We ran HSE06 on p-type carriers in rhombohedral S₂TlTm (space group R3̄m, rhombohedral) and found that its Seebeck coefficient α for a doping density of 1e+18/cm³ at 900 K is 519 μV/K, its Seebeck coefficient α for a doping density of 1e+19/cm³ at 900 K is 323 μV/K and its Seebeck coefficient α for a doping density of 1e+20/cm³ at 900 K is 147 μV/K.

We ran HSE06 + spin-orbit coupling on electrons in SbB3O6 (space group C2) and found that its Seebeck coefficient α for a doping density of 1e+18/cm³ at 900 K is -635 μV/K, its Seebeck coefficient α for a doping density of 1e+19/cm³ at 900 K is -437 μV/K, its Seebeck coefficient α for a doping density of 1e+20/cm³ at 900 K is -245 μV/K and its Seebeck coefficient α for a doping density of 1e+21/cm³ at 900 K is -96 μV/K.

When holes in RhAs2 (space group P21/c) is calculated with r2SCAN + spin-orbit coupling (remark: The undoped crystal's own electrons and holes change the coefficient by 10 μV/K or more up to 10¹⁹ per cm³ at 600 K and up to 10²⁰ at 900 K, and the second set's often at heavier doping and lower temperature too. Those values hang on the gap, and on giving electrons and holes the same relaxation time. r2SCAN usually makes a gap too narrow. HSE06 gives these bands a gap of 0.68 eV), the Seebeck coefficient α for a doping density of 1e+18/cm³ at 900 K is 81 μV/K, the Seebeck coefficient α for a doping density of 1e+19/cm³ at 900 K is 159 μV/K, the Seebeck coefficient α for a doping density of 1e+20/cm³ at 900 K is 284 μV/K and the Seebeck coefficient α for a doping density of 1e+21/cm³ at 900 K is 129 μV/K.

We ran r2SCAN + spin-orbit coupling on electrons in the conduction band of Na₂O₄S-V and found that its Seebeck coefficient α for a doping density of 1e+18/cm³ at 900 K is -554 μV/K, its Seebeck coefficient α for a doping density of 1e+19/cm³ at 900 K is -357 μV/K and its Seebeck coefficient α for a doping density of 1e+20/cm³ at 900 K is -172 μV/K.

When p-type carriers in CdI2-type Se₂Sn is calculated with r2SCAN + spin-orbit coupling (remark: The undoped crystal's own electrons and holes change the coefficient by 10 μV/K or more up to 10¹⁸ per cm³ at 600 K and up to 10¹⁹ at 900 K, and the second set's often at heavier doping and lower temperature too. Those values, of which some even have their sign reversed, hang on the gap, and on giving electrons and holes the same relaxation time. r2SCAN usually makes a gap too narrow. HSE06 gives these bands a gap of 1.21 eV), the Seebeck coefficient α for a doping density of 1e+18/cm³ at 900 K is -164 μV/K, the Seebeck coefficient α for a doping density of 1e+19/cm³ at 900 K is 475 μV/K, the Seebeck coefficient α for a doping density of 1e+20/cm³ at 900 K is 398 μV/K and the Seebeck coefficient α for a doping density of 1e+21/cm³ at 900 K is 213 μV/K.

We ran HSE06 + spin-orbit coupling on electrons in the conduction band of rhombohedral Al₃Cs₂F₁₂Na (space group R3̄m, rhombohedral) and found that its Seebeck coefficient α for a doping density of 1e+18/cm³ at 900 K is -545 μV/K, its Seebeck coefficient α for a doping density of 1e+19/cm³ at 900 K is -348 μV/K and its Seebeck coefficient α for a doping density of 1e+20/cm³ at 900 K is -164 μV/K.

When electrons in the conduction band of monoclinic SbSeTe (space group C2/m, monoclinic) is calculated with HSE06 + spin-orbit coupling, the Seebeck coefficient α for a doping density of 1e+18/cm³ at 900 K is -55 μV/K, the Seebeck coefficient α for a doping density of 1e+19/cm³ at 900 K is -109 μV/K, the Seebeck coefficient α for a doping density of 1e+20/cm³ at 900 K is -189 μV/K and the Seebeck coefficient α for a doping density of 1e+21/cm³ at 900 K is -89 μV/K.

When electrons in beta-V2O5 (space group P21/m) is calculated with HSE06 + spin-orbit coupling, the Seebeck coefficient α for a doping density of 1e+18/cm³ at 900 K is -719 μV/K, the Seebeck coefficient α for a doping density of 1e+19/cm³ at 900 K is -521 μV/K, the Seebeck coefficient α for a doping density of 1e+20/cm³ at 900 K is -324 μV/K and the Seebeck coefficient α for a doping density of 1e+21/cm³ at 900 K is -141 μV/K.

We ran HSE06 + spin-orbit coupling on p-type carriers in orthorhombic PtSbSi (space group Pbca, orthorhombic) and found that its Seebeck coefficient α for a doping density of 1e+18/cm³ at 900 K is 146 μV/K, its Seebeck coefficient α for a doping density of 1e+19/cm³ at 900 K is 244 μV/K, its Seebeck coefficient α for a doping density of 1e+20/cm³ at 900 K is 276 μV/K and its Seebeck coefficient α for a doping density of 1e+21/cm³ at 900 K is 109 μV/K.

When electrons in the conduction band of tetragonal Pd₄Sb₄Ti₃ (space group I4̄2m, tetragonal) is calculated with r2SCAN + spin-orbit coupling (remark: The undoped crystal's own electrons and holes change the coefficient by 10 μV/K or more up to 10¹⁸ per cm³ at 600 K and up to 10²⁰ at 900 K, and the second set's often at heavier doping and lower temperature too. Those values, of which some even have their sign reversed, hang on the gap, and on giving electrons and holes the same relaxation time), the Seebeck coefficient α for a doping density of 1e+18/cm³ at 900 K is 64 μV/K, the Seebeck coefficient α for a doping density of 1e+19/cm³ at 900 K is -188 μV/K, the Seebeck coefficient α for a doping density of 1e+20/cm³ at 900 K is -386 μV/K and the Seebeck coefficient α for a doping density of 1e+21/cm³ at 900 K is -208 μV/K.

We ran r2SCAN + spin-orbit coupling on electrons in the conduction band of tetragonal CuFSrTe (space group P4/nmm, tetragonal) and found that its Seebeck coefficient α for a doping density of 1e+18/cm³ at 900 K is -540 μV/K, its Seebeck coefficient α for a doping density of 1e+19/cm³ at 900 K is -345 μV/K, its Seebeck coefficient α for a doping density of 1e+20/cm³ at 900 K is -170 μV/K and its Seebeck coefficient α for a doping density of 1e+21/cm³ at 900 K is -98 μV/K.

When electrons in the conduction band of hexagonal AuPrSn (space group P6₃mc, hexagonal) is calculated with r2SCAN + spin-orbit coupling (remark: The undoped crystal's own electrons and holes change the coefficient by 10 μV/K or more up to 10²¹ per cm³ at 300 K, up to 10²¹ at 600 K and up to 10²¹ at 900 K, and the second set's often at heavier doping and lower temperature too. Those values hang on the overlap, and on giving electrons and holes the same relaxation time. r2SCAN can close a real gap. In the DFT code and without spin-orbit coupling, HSE06 gives these bands no gap), the Seebeck coefficient α for a doping density of 1e+18/cm³ at 900 K is -20 μV/K, the Seebeck coefficient α for a doping density of 1e+19/cm³ at 900 K is -21 μV/K, the Seebeck coefficient α for a doping density of 1e+20/cm³ at 900 K is -27 μV/K and the Seebeck coefficient α for a doping density of 1e+21/cm³ at 900 K is -60 μV/K.